{"formula": "carborundum", "sg": "F4̄3m", "case": "C-site P at the 90° Si-core Shockley partial, Burgers vector 1/6⟨112⟩, line along ⟨110⟩, glide plane (111), core structure: glide set, with the double-period reconstruction, one defect per 12.3 Å of line", "xc": "dielectric-dependent r2SCAN hybrid on r2SCAN geometries", "remark": "the same calculation in r2SCAN missed its lab check in Si", "binding energy to the dislocation (positive if they attract, charge +1) [eV]": 1.64}